Computed values

bare Ru(0001) as against amorphous HfO2 with 6.7 × 10¹⁴ OH/cm², initial uptake of (cyclopentadienyl)tris(dimethylamido)hafnium after the inhibitor N,N-dimethylaniline (100 Pa; a full layer wherever it stays), precursor pressure of 10 Pa; transition-state theory on r2SCAN+rVV10 (no better than guessing on published processes) (remark: this method missed its lab check on sticking probabilities; first steps on ideal surfaces, not a film's selectivity; one patch of a glass that a learned potential made; this approach missed its lab check on selectivity; uptake on Ru(0001) may be too high); log10 of the ratio of the uptake rate on Ru(0001) to that on HfO2 at 150 °C: -16.5; log10 of the ratio of the uptake rate on Ru(0001) to that on HfO2 at 250 °C: -15.4; log10 of the ratio of the uptake rate on Ru(0001) to that on HfO2 at 350 °C: -14.7